Simulation summary

We ran r2SCAN on Al₈P₅As₃ (Amm2, no. 38) (Amm2 atomic arrangement with 38% mixed pairs) and found that its energy of formation is -0.7 eV per atom.

We ran PET-MAD-S 1.6 (machine-learned potential) on Cu3SbS4 (P-43m) and found that its energy of formation is 0.0 eV per atom. As measured, Cu3SbS4 (I-42m) has a formation enthalpy of -200 kJ/mol (298 K, EMF).

When Zr4TiN5 (R-3m) is calculated with PBEsol, the energy of formation is -1.9 eV per atom.

We ran HSE06 on ZrSiC₂ (Pmc2₁, no. 26) (remark: doubtful: it includes the strain energy of another functional's geometry) and found that its energy of formation is -0.2 eV per atom.

We ran PET-OMat-S (machine-learned potential) on Mo3Ta5 (P4/mmm) and found that its energy of formation is -0.2 eV per atom.

We ran OFR2 on ZrNi₆Zn (P6̄m2, no. 187) (remark: doubtful: it includes the strain energy of another functional's geometry) and found that its energy of formation is -0.2 eV per atom.

When La₆Co₂Ni (P3̄1m, no. 162) is calculated with SOGGA, the energy of formation is 0.0 eV per atom.

We ran WC on Sn₃Bi₆SbAs₂ (C2/m, no. 12) (remark: doubtful: it includes the strain energy of another functional's geometry) and found that its energy of formation is 0.1 eV per atom.